DFT results

With r²SCAN+rVV10, we obtain for RuCp2 adsorbed on bare amorphous Al2O3 (coverage 0.90 per nm², intact) (remark: one small patch, and a learned potential made the glass; a bond of the surface opens) a shortest bond from adsorbate Ru to surface Al of 2.64 Å, a largest change in ruthenium-carbon bond length on adsorption of 0.057 Å and a largest C-C bond length change, adsorbed minus free molecule of -0.011 Å.